[r2SCAN with HSE06's shift] amorphous Sn₀.₇₈Hf₀.₂₂Ox (remark: a learned potential made the glass): theoretical Tauc bandgap Eg = 2.84 eV, RI at 633 nm = 2.059
[r2SCAN with HSE06's shift] amorphous Al₀.₇₆Hf₀.₂₄O₁.₆₂ (remark: a learned potential made the glass): theoretical Tauc bandgap Eg = 5.95 eV, RI at 633 nm = 1.790
[r2SCAN] amorphous Hf₀.₈₆Ti₀.₀₉Si₀.₀₅Ox (remark: a learned potential made the glass): static dielectric constant = 18.7
[r2SCAN with HSE06's shift] amorphous silicon boron lanthanum oxynitride (Si₀.₆₇B₀.₂₇La₀.₀₆O₀.₇₅₂N₀.₇₂₂) (remark: a learned potential made the glass): RI at 633 nm = 1.759
[r2SCAN+rVV10] amorphous hafnium aluminum silicon oxynitride (Hf₀.₅₄Al₀.₂₈Si₀.₁₈O₁.₄₉₅N₀.₂₄₃) (remark: a learned potential made the glass): mass density = 6.876 g cm⁻³, E = 140 GPa, average cation coordination number = 5.31, mean bond length = 1.978 Å, formation energy per atom = -3.14 eV per atom
[r2SCAN with HSE06's shift] amorphous Sb27Ge19Se54 (remark: a learned potential made the glass; this method failed a lab check: Tauc gap, between like materials): theoretical Tauc bandgap Eg = 1.04 eV
[r2SCAN] amorphous Si₀.₆₅Ba₀.₂₃Ca₀.₁₂O₁.₆₅ (remark: a learned potential made the glass): static dielectric constant = 8.15
[r2SCAN] amorphous Ti53Nb47 oxide (remark: a learned potential made the glass): static dielectric constant = 26.4
[r2SCAN+rVV10] amorphous Se₀.₈₈Ge₀.₀₆Sb₀.₀₆ (remark: a learned potential made the glass): mass density = 4.369 g cm⁻³, E = 13.9 GPa, mean coordination number (MCN) = 2.20, mean bond length = 2.415 Å, formation energy per atom = 0.0126 eV per atom
[r2SCAN+rVV10] amorphous C-Si-N (28 at.% Si and 24 at.% N, balance C, 2.701 g/cc) (remark: a learned potential made the glass): E = 255 GPa, mean coordination number (MCN) = 3.39, mean bond length = 1.686 Å, formation energy per atom = -0.0952 eV per atom, pressure (p) = -0.91 GPa
[r2SCAN+rVV10] amorphous hafnium yttrium strontium oxynitride (Hf₀.₈Y₀.₁₂Sr₀.₀₈O₁.₆₉₇N₀.₁₀₈) (remark: a learned potential made the glass): mass density = 8.437 g cm⁻³, E = 123 GPa, average cation coordination number = 6.26, mean bond length = 2.174 Å, formation energy per atom = -3.59 eV per atom
[r2SCAN+rVV10] amorphous Se₀.₅₅S₀.₂₁Si₀.₁₆Sn₀.₀₈ (remark: a learned potential made the glass): mass density = 3.541 g cm⁻³, E = 11.3 GPa, mean coordination number (MCN) = 2.52, mean bond length = 2.333 Å, formation energy per atom = -0.288 eV per atom
[r2SCAN with HSE06's shift] amorphous Hf₀.₃₉Al₀.₂₅Ta₀.₂₃Zr₀.₁₃O₁.₉₉ (remark: a learned potential made the glass): theoretical Tauc bandgap Eg = 5.04 eV, RI at 633 nm = 2.043
[r2SCAN with HSE06's shift] amorphous Al42Sr34Ti16Hf8 oxide (remark: a learned potential made the glass): theoretical Tauc bandgap Eg = 4.83 eV, RI at 633 nm = 1.805
[r2SCAN+rVV10] amorphous La₀.₄₄Al₀.₃₃Zr₀.₁₆Hf₀.₀₇O₁.₆₁ (remark: a learned potential made the glass): mass density = 5.574 g cm⁻³, E = 100 GPa, average cation coordination number = 5.97, mean bond length = 2.250 Å, formation energy per atom = -3.59 eV per atom
[r2SCAN with HSE06's shift] amorphous Se₀.₅₅As₀.₃₅Ag₀.₁ (remark: a learned potential made the glass; this method failed a lab check: Tauc gap, between like materials): theoretical Tauc bandgap Eg = 1.18 eV